First-principles data

Q: What does DFT-r2SCAN give for Zr on Ga's site in zinc-blende GaP [F-43m] (charge +1, atom: Ga with 4 P at 2.35 to 2.38 Å, 3.9 Å from the defect)?
A: The Bader charge of Ga (ground state) is 0.80 e and the change in the Bader charge of Ga (from the perfect crystal) is 0.00 e.

Task: estimate the HISS result for the (Ge_{Si} + V_{Si}) complex in 4H-carborundum [P6_3mc] (at two h-type Si lattice sites, spin moment 2 μB in the 0 charge state and 3 μB in the -1 charge state, the 0 state being metastable rather than the lowest-energy form) (remark: the same atoms are lower as another defect; may be a broken-symmetry spin state; the pair isn't bound at some charges; such values missed their lab check).
Answer: vertical emission energy if radiative (electron capture at charge 0) 1.68 eV, vertical photoionization energy (electron release from charge -1) 2.19 eV, vertical emission energy if radiative (hole capture at charge -1) 1.49 eV and vertical photoionization energy (hole release from charge 0) 2.00 eV

Q: What does DFT-r2SCAN give for a Zn atom (bonded to 4 O; 3.95 Å from the defect) at an O vacancy (charge +2; the missing O was bonded to 4 Zn; nearest metals Zn at 2.0 Å, Zn at 2.1 Å, Zn at 2.3 Å, Zn at 2.5 Å and Zn at 3.5 Å) in amorphous In-Zn oxide (In:Zn = 1:2) (remark: not checked against measurements; a learned potential made the glass; includes a lasting rearrangement of the glass; without the cell's charged background, about 0.2 eV higher per unit of positive charge; with the core hole its sign may differ)?
A: The initial-state Zn 1s binding-energy shift (relative to its element's mean in the defect-free film) is 0.10 eV and the initial-state Zn 1s binding-energy shift (relative to the same atom without the defect) is -0.19 eV.

Q: What does DFT-r2SCAN give for Y on Al's site in Mo3Al [Pm-3n] (rich limits set by the pure elements or spontaneous vacancies, ignoring other compounds) (remark: not checked against measurements)?
A: The solution energy (Mo-rich, Y from bulk Y) is 2.92 eV and the solution energy (Al-rich, Y from bulk Y) is 3.94 eV.